Calculated properties

Calculations on KCl(110) covered by Pt(001) with r2SCAN+rVV10 (remark: this method failed a lab check: a work of adhesion's change between two substrates) yield an interface separation energy of 0.64 J m-2, a Wad (capped at 2γ_metal) of 0.64 J m-2 and a Young contact angle θY of 138 °. With r2SCAN, we obtain for Y3Ta on amorphous ZrO2 (remark: a learned potential made the glass) an electrode work function (WF) after interface cleavage of 3.073 eV. With r2SCAN+rVV10 with HSE06 band edges, we obtain for Fm-3m Au(111) on Pbcm PbO(100) (remark: this method failed a lab check: a barrier's change between two metals on one substrate) an electron barrier height of 1.23 eV and a hole barrier height of 1.67 eV. With r2SCAN, we obtain for the amorphous HfxZr1−xO2 (x = 0.9)–WS2 monolayer interface (remark: a learned potential made the glass; this method failed its lab check) a mass density of the insulator of 8.398 g/cm³ and a high-frequency dielectric constant of the insulator of 4.052. With r2SCAN, we obtain for the ZnSe(001)–MoRh3 interface an interfacial energy of 1.49 J m-2. Calculations on Be on diamond(110) with r2SCAN yield an interfacial energy of 3.53 J m-2. Calculations on a WSi2(101) contact on SrZn2As2(10-11) with r2SCAN+rVV10 with HSE06 band edges (remark: this method failed a lab check: a barrier's change between two metals on one substrate) yield an electron barrier height of 0.75 eV and a hole barrier height of 0.34 eV. Calculations on an Ag(100) contact on 4H SiC(10-10) with r2SCAN+rVV10 with HSE06 band edges (remark: this method failed a lab check: a barrier's change between two metals on one substrate) yield an electron barrier height of 1.91 eV and a hole barrier height of 1.23 eV. With r2SCAN+rVV10 with HSE06 band edges, we obtain for P-3m1 Mg3Sb2(10-11) on P63/mmc BN(0001) a valence band step from BN to Mg3Sb2 of 3.59 eV and a conduction band step from BN to Mg3Sb2 of -1.41 eV. Calculations on monoclinic MoO2(10-1) grown on Sb2Te3(0001) with r2SCAN+rVV10 yield a minimum atom–atom distance between film and substrate of 3.13 Å and an interface dipole potential of 0.15 eV. With r2SCAN+rVV10, we obtain for Pt(001) on BaWO4(001) (scheelite structure) (remark: this method failed a lab check: a work of adhesion's change between two substrates) an interface separation energy of 0.85 J m-2, a Wad (capped at 2γ_metal) of 0.85 J m-2 and a Young contact angle θY of 131 °. With r2SCAN, we obtain for the diamond(110)–YGa interface an interfacial energy of 3.38 J m-2. With r2SCAN, we obtain for AgFe/amorphous HfO2 (remark: a learned potential made the glass; this method failed a lab check: effective work function on HfO₂) an effective work function of 3.977 eV. Calculations on arsenene monolayer/Pt3Sn(111) with r2SCAN+rVV10 with HSE06 band edges (remark: this method failed a lab check: a barrier's change between two contacts, against spectra) yield an electron barrier height of 0.743 eV and a hole barrier height of 1.362 eV. With r2SCAN+rVV10, we obtain for Au(111) on Al2SiO5(101) (andalusite structure) an equilibrium interfacial distance d0 of 2.18 Å. With r2SCAN+rVV10 with HSE06 band edges, we obtain for a ScAl3(111) contact on MoSe2(0001) (remark: this method failed a lab check: a barrier's change between two metals on one substrate) an electron barrier height of 0.50 eV and a hole barrier height of 0.90 eV. Calculations on crystalline Pd on amorphous HfSiO4 with 7 O/nm² between them with r2SCAN (remark: a learned potential made the glass) yield an electrode work function (WF) after interface cleavage of 6.277 eV and a rigid work of separation of 1.136 J m-2. With a dielectric-dependent hybrid + spin-orbit coupling, we obtain for the interface of Y0.5Bi0.5Al0.25In0.75O3 with KNbO3 on a (001) KNbO3 substrate (remark: this method failed a lab check: barrier for electrons) a conduction band step from Y0.5Bi0.5Al0.25In0.75O3 to KNbO3 of -1.840 eV. With r2SCAN+rVV10, we obtain for Hf3Ge2(110) grown on AlGa3N4(010) [wurtzite (11-20)] (remark: this method failed a lab check: work of separation) a work of separation per unit area of 2.63 J m-2. Calculations on B_Si substitutional impurity at the TiN(111)∥Si(111) interface (1.95×10¹⁴ per cm²) with HSE06 (remark: a lone dopant may differ; an idealized interface; the same calculation in r2SCAN failed its lab check) yield an n-type Schottky barrier height of 0.52 eV and a barrier height for hole injection from the contact of 0.63 eV. With r2SCAN+rVV10, we obtain for AlP(110) grown on CuGaSe2(110) a work of separation per unit interface area of 1.69 J m-2, a d_min across the interface of 2.23 Å and an interface dipole energy of 0.05 eV. Calculations on Fm-3m Ag(100) on P63/m Ba4Ta2O9(0001) with r2SCAN+rVV10 yield a minimum atom–atom distance between film and substrate of 3.23 Å and an interface dipole potential of 0.87 eV. Calculations on OsB2(110) covered by Y(0001) with r2SCAN+rVV10 yield an equilibrium interfacial distance d0 of 1.84 Å. With r2SCAN+rVV10, we obtain for TaN(10-10) (P-6m2) grown on In6WO12(11-20) a minimum atom–atom distance between film and substrate of 1.87 Å and an interface dipole potential of 1.56 eV. With r2SCAN+rVV10, we obtain for a vertical InSe/WSTe heterostructure of monolayers an interlayer binding energy per unit area of 14.56 meV Å⁻², an interlayer distance d of 3.668 Å and an interface dipole energy of 0.126 eV. With HSE06, we obtain for AgInS2(103) on CuGaSe2(103), fit 3 (remark: not checked against measurements) a valence band step from CuGaSe2 to AgInS2 of -0.66 eV and a conduction band step from CuGaSe2 to AgInS2 of -0.57 eV. With r2SCAN+rVV10, we obtain for CoGa(111) grown on TlInSe2(100) a minimum atom–atom distance between film and substrate of 2.29 Å and an interface dipole potential of -0.61 eV. Calculations on the interface of InP with MgS1−xSex (x = 0.8125) on a (110) InP substrate with HSE06 + spin-orbit coupling (remark: this method failed a lab check: barrier for electrons) yield a conduction band step from InP to MgS0.1875Se0.8125 of 0.762 eV. With r2SCAN+rVV10 with HSE06 band edges, we obtain for La2Si2O7(011) on orthorhombic BaTiO3(010) a valence band step from BaTiO3 to La2Si2O7 of -0.54 eV and a conduction band step from BaTiO3 to La2Si2O7 of 2.90 eV. With r2SCAN+rVV10, we obtain for MgPd(110) grown on Bi2SiO5(110) a minimum atom–atom distance between film and substrate of 1.97 Å and an interface dipole potential of 1.71 eV. With r2SCAN+rVV10 with HSE06 band edges, we obtain for a Pt(100) contact on SrBi2Ta2O9(100) (remark: this method failed a lab check: a barrier's change between two metals on one substrate) an electron barrier height of 1.55 eV and a hole barrier height of 2.19 eV. Measurements on Pt on SrBi2Ta2O9 find a Schottky barrier for electrons of 1.2 eV (PECVD film on Pt/Ti/SiO2/Si, bismuth titanate layer at interface, Schottky emission leakage current). Calculations on Bi_Si at the MoSi2(001)/Si(110) interface (1.59×10¹⁴ per cm²) with r2SCAN (remark: an idealized interface; this method failed its lab check) yield a ΔφBn, doped minus clean interface of -0.23 eV.